Q: What does DD-PBE0 on HSE06 geometries give for the Y interstitial (Y_i) in diamond cubic silicon (charge +2, spin 1/2, about C3v symmetry, nucleus: Si with 4 Si at 2.34 to 2.36 Å, 4.58 Å from the atom with the most spin, mean of 3 alike)?
A: The site spin magnetisation (Voronoi-cell integration) is 0.006 electrons.